Computed values

When YNiAs2 (space group P4/nmm) is calculated with DFT-r2SCAN, the Y 4d partial density of states at the Fermi level per eV per Y atom is 0.63, the Ni 3d partial density of states at the Fermi level per eV per Ni atom is 1.35, the As 4s partial density of states at the Fermi level per eV per As atom is 0.030 and the As 4p partial density of states at the Fermi level per eV per As atom is 0.48.